DFT results

We ran optB86b-vdW on AuGaSe2 (010) [#33] (8.5 Å thick film) and found that its electron affinity is 4.0 eV.
We ran HSEsol on the (11-20) surface of NaGdSe2 [R-3m] (8.3 Å film) and found that its electron affinity is 2.7 eV.
We ran HSE06 hybrid DFT on BaScAuSe3 (010) [#11] (4.1 Å thick film) and found that its electron affinity is 3.2 eV.
When a (010)-oriented surface of BaC2 (barium carbide) [#15] (9.4 Å thick film) is calculated with optB88-vdW, the electron affinity is 2.2 eV.
We ran r²SCAN+D3(BJ) on an ultrathin sheet of Nb2W2O11 [#166] (1 monolayer) and found that its electron affinity is 6.5 eV.
We ran r²SCAN+D3(BJ) on a (0001)-oriented surface of Lu2O3 (lutetia) [#167] (9.8 Å thick film) and found that its electron affinity is 1.0 eV. Experimentally, Lu2O3 (Ia-3) has an electron affinity of 2 eV.
When ordered InP0.2As0.8 (010) [#44] (10.7 Å thick film) is calculated with DFT-LDA, the electron affinity is 4.5 eV.
When the (010) surface of SrCrMn2F8 [Cmmm] (11.1 Å film) is calculated with DFT-LDA (remark: not the ground state), the electron affinity is 3.8 eV.
When TlCO2H (001) [#52] (11.7 Å thick film) is calculated with r2SCAN meta-GGA, the electron affinity is 3.2 eV.
We ran DFT (PBEsol) on the (001) surface of Sr2Pb [Pnma] (10.1 Å film) and found that its electron affinity is 2.5 eV.
We ran DFT-LDA on CsRbO (11-20) [#160] (10.3 Å thick film) and found that its electron affinity is 2.0 eV.
When Cd3Hg2S4Te (100) [#44] (8.5 Å thick film) is calculated with r²SCAN+D3(BJ), the electron affinity is 4.5 eV.
We ran DFT (PBEsol) on antifluorite rubidium monoxide (110) [#225] (19.0 Å thick film) and found that its electron affinity is 1.2 eV.
When Ga2Ge2O7 (010) [#12] (12.8 Å thick film) is calculated with r2SCAN meta-GGA, the electron affinity is 4.9 eV.
When SrGaP (010) [#62] (9.1 Å thick film) is calculated with HISS+SOC, the electron affinity is 3.3 eV.
We ran r2SCAN meta-GGA on neutral V_Se (next to 3 Bi and 2 Sb) in a sheet of Bi2Sb2S3Se3 (30-atom host supercell) and found that its electron affinity is 4.4 eV.